Computed values

compound; symmetry; system; functional; energy relative to the unstrained cell [meV/atom]; mean in-plane stress, positive in tension [GPa]
intermetallic MnFe2; #67; +1.6% biaxial strain parallel to (100); MEAM (force field); 3.623; 3.023